With r2SCAN meta-GGA, we obtain for silver diffusion by exchange with a vacancy in Ni-Al compound NiAl (Pm3̄m) (occupying the Ni lattice site, associated with a missing Ni atom) (remark: not checked against measurements) a vacancy–solute binding energy, positive for attraction of 0.07 eV.